orthorhombic ZrNbW2N4 (zirconium niobium tungsten nitride) (Pmm2, orthorhombic) ((001) biaxial strain, ε = -1%) was studied in DFT (PBE), where its average DOS within approximately ±0.2 eV of the Fermi level equals 0.265 states/eV per atom.